Computed values

Calculations on a Co(Hf) center in monoclinic hafnium oxide (P2_1/c, #14) (q = -2, S = 3/2, approximately C1 symmetry) with DD-PBE0 on HSE06 geometries yield a total spin population on the Co atoms of 2.75 electrons, a total spin population on the Hf atoms of 0.02 electrons and a total spin population on the O atoms of 0.23 electrons.